Calculated properties

We ran r2SCAN+rVV10 on R-3m MgAl2Se4(0001) on R-3c LaAlO3(0001) and found that its work of separation (WoS) is 0.28 J/m^2, its minimum distance across the interface d_min is 3.17 Å and its potential step due to the interface dipole is 0.00 eV.
We ran dielectric-dependent PBE0 on amorphous Al0.6Hf0.4O1.7/GaN (remark: a learned potential made the glass) and found that its theoretical dielectric film band gap (E_g) is 6.812 eV.
We ran r2SCAN with hybrid band edges on amorphous Al0.5Ge0.5O1.5N0.17/GaN (remark: a learned potential made the glass; this method failed a lab check: barrier for electrons) and found that its conduction-band offset ΔE_c (Al0.5Ge0.5O1.5N0.17 relative to GaN) is 1.778 eV.
We ran r2SCAN+rVV10 on the HfN(100)/GeAsSe(001) interface (remark: this method failed a lab check: work of separation) and found that its work of separation (WoS) is 1.16 J/m^2.
When the AuSn(0001)/AlGaN2(100) [wurtzite (11-20)] interface is calculated with r2SCAN+rVV10, the minimum distance across the interface d_min is 2.15 Å and the potential step due to the interface dipole is -0.06 eV.
When MgRh on GaSb(001) is calculated with DFT-r2SCAN, the specific interface energy γ_i is -0.01 J/m^2.
When crystalline Ta3MoC4 on amorphous Al2O3 with 7 O/nm² between them is calculated with DFT-r2SCAN (remark: a learned potential made the glass; this method failed its lab check), the gate electrode EWF is 4.534 eV.
We ran r2SCAN+rVV10 with HSE06 band edges on Ba3SnO(111) on top of Cu2HgSiSe4(010) (remark: this method failed a lab check: a barrier's change between two metals on one substrate) and found that its electron Schottky barrier is 0.13 eV and its hole Schottky barrier is 0.91 eV.
We ran dielectric-dependent PBE0 on amorphous La0.9Si0.1O1.55 on Si (remark: a learned potential made the glass; this method failed its lab check) and found that its theoretical dielectric film band gap (E_g) is 5.441 eV.
When the interface between YZn and GaN(10-10) is calculated with DFT-r2SCAN, the specific interface energy γ_i is -0.99 J/m^2.
When TiN(001)/In0.5Ga0.5As(001) interface with Be substituted for Ga or In (1.44×10¹⁴ per cm²) is calculated with DFT-HSE06 (remark: an idealized interface; the same calculation in r2SCAN failed its lab check on Si and Ge), the substitutional impurity energy on the gallium site in the bulk region of In0.5Ga0.5As, referenced to the principal interface site is 0.47 eV, the energy with respect to the main interfacial site when substituting for gallium in the fourth atomic layer of In0.5Ga0.5As is 0.05 eV and the energy with respect to the main interfacial site when substituting for indium in the fourth atomic layer of In0.5Ga0.5As is 0.00 eV.
When a film of ZnGeAs2(110) on ZnSe(110) is calculated with r2SCAN+rVV10 (remark: not checked against measurements), the ΔE_v (ZnGeAs2 relative to ZnSe) is 0.89 eV and the ΔE_c (ZnGeAs2 relative to ZnSe) is -0.29 eV.
We ran DFT-HSE06 on O interstitial at the TiN(001)/Si(001) interface (1.35×10¹⁴ per cm²) (remark: the contact is strongly strained; an idealized interface; the same calculation in r2SCAN failed its lab check) and found that its segregation energy from bulk Si is -1.64 eV, its energy to transfer the dopant from the TiN interior to the interface is -5.50 eV and its relative solute energy in bulk TiN (solute in bulk Si taken as zero) is 3.86 eV.
We ran r2SCAN+rVV10 on the Pt(111)/AlInN2(010) [wurtzite (10-10)] interface (remark: this method failed a lab check: work of separation) and found that its work of separation (WoS) is 2.77 J/m^2.
We ran r2SCAN+rVV10 on Rh(001) on an YF3(111) substrate (remark: this method failed a lab check: a work of adhesion's change between two substrates) and found that its interfacial cleavage energy is 0.72 J/m^2, its W_adh (upper limit 2 × metal surface energy) is 0.72 J/m^2 and its equilibrium wetting angle θ_eq is 140 degrees.
We ran r2SCAN+rVV10 with HSE06 band edges on ZrH2(101) on top of Lu2O3(110) (remark: this method failed a lab check: a barrier's change between two metals on one substrate) and found that its electron Schottky barrier is 1.60 eV and its hole Schottky barrier is 4.11 eV.
We ran DFT-r2SCAN on amorphous Ga0.9Zr0.1O1.55/4H-SiC (remark: a learned potential made the glass) and found that its insulator density is 5.057 g/cm3 and its optical dielectric constant of the insulator is 3.526.
When Be(0001) on a β-silicon nitride-structured Si3N4(10−10) substrate is calculated with r2SCAN+rVV10 (remark: this method failed its lab check), the interfacial cleavage energy is 1.90 J/m^2, the W_adh (upper limit 2 × metal surface energy) is 1.90 J/m^2 and the equilibrium wetting angle θ_eq is 93 degrees.
When the PbTiO3/BaTiO3 heterojunction, strained to BaTiO3 (001) is calculated with a dielectric-dependent hybrid + SOC (remark: this method failed a lab check: barrier for electrons), the ΔE_c (BaTiO3 relative to PbTiO3) is -0.078 eV.
When amorphous ZrO2 with a Ga3Co metal gate is calculated with DFT-r2SCAN (remark: a learned potential made the glass; this method failed a lab check: effective work function on HfO₂), the gate electrode EWF is 3.971 eV.
When GaSe/MoSSe bilayer is calculated with r2SCAN+rVV10 with HSE06 band edges (remark: this method failed a lab check: barrier for holes), the ΔE_v (MoSSe relative to GaSe) is 0.755 eV.
When amorphous HfO2 with a largely disordered CaRh metal gate, interfacial oxygen 7 nm⁻² is calculated with DFT-r2SCAN (remark: a learned potential made the glass), the vacuum WF of the gate electrode with the dielectric removed is 3.075 eV.
When amorphous Y0.9Al0.1O1.5/InGaAs2 is calculated with DFT-r2SCAN (remark: a learned potential made the glass; this method failed its lab check), the insulator density is 4.790 g/cm3 and the optical dielectric constant of the insulator is 3.676.
When P-6m2 TaN(10-10) on R-3 In6WO12(11-20) is calculated with r2SCAN+rVV10, the minimum distance across the interface d_min is 1.87 Å and the potential step due to the interface dipole is 1.56 eV.
When Fm-3m YSe(100) on P3121 Te(10-10) is calculated with r2SCAN+rVV10, the minimum distance across the interface d_min is 2.93 Å and the potential step due to the interface dipole is -1.68 eV.
When the interface between Pd3B and SiGe(100) is calculated with r2SCAN with HSE06 band edges (remark: this method failed its lab check), the electron Schottky barrier is 0.79 eV and the hole Schottky barrier is 0.25 eV.
We ran DFT-r2SCAN on amorphous Dy0.8Al0.2O1.5/GaN (remark: a learned potential made the glass) and found that its insulator density is 7.389 g/cm3 and its optical dielectric constant of the insulator is 3.602.
When the SrZrO3/BaHfxSn1−xO3 (x = 0.75) heterojunction, strained to BaHf0.75Sn0.25O3 (001) is calculated with a dielectric-dependent hybrid + SOC, the ΔE_v (SrZrO3 relative to BaHf0.75Sn0.25O3) is -0.096 eV, the theoretical energy gap of SrZrO3 is 5.873 eV and the theoretical energy gap of BaHf0.75Sn0.25O3 is 5.987 eV.
We ran r2SCAN+rVV10 on the ScSb(100)/BaMgF4(010) interface (remark: this method failed a lab check: work of separation) and found that its work of separation (WoS) is 0.42 J/m^2.
When β-W(100) on top of TbN(100) is calculated with r2SCAN+rVV10 with HSE06 band edges (remark: this method failed a lab check: a barrier's change between two metals on one substrate; 4f levels left out), the electron Schottky barrier is -0.32 eV and the hole Schottky barrier is 1.05 eV.
We ran DFT-r2SCAN on amorphous HfO2 with a largely disordered Ni3Hf metal gate, interfacial oxygen 7 nm⁻² (remark: a learned potential made the glass) and found that its vacuum WF of the gate electrode with the dielectric removed is 4.545 eV.
When amorphous Al0.9B0.1O1.29N0.14/GaN is calculated with r2SCAN with hybrid band edges (remark: a learned potential made the glass; this method failed a lab check: barrier for electrons), the conduction-band offset ΔE_c (Al0.9B0.1O1.29N0.14 relative to GaN) is 2.697 eV.